Computed values

Compound	Space group	System	Theory	Result	observed
orthorhombic In2AuAgS4	P2221	-	HSE	average electron effective mass 0.11 m0	-
SrNa2SiTe4	I222	-	GGA-PBEsol	average electron effective mass 0.36 m0	-
trigonal TaZrSTe3	P3m1	+3% biaxial strain in the (0001) plane	r²SCAN+D3(BJ)	density of states N(E) averaged over approximately E_F ± 0.2 eV 0.646 states/eV per atom; E_strain 16.05 meV atom⁻¹; half-trace of the in-plane stress tensor (compression negative) 3.113 GPa	-
HfSiO4	Cmmm	-	DD-PBE0	computed band gap 4.1 eV	HfSiO4 (amorphous): band gap = 6.0 eV